Simulation summary

NiNb₄ (C2/m) / MACE-MPA-0 (machine-learned potential) (remark: without LO-TO splitting) / highest optical phonon frequency at Γ: 199 cm-1